Calculated properties

* Sc$_4$AsP$_2$Te [Cmmm, #65]: DFT-r2SCAN bulk modulus 91 GPa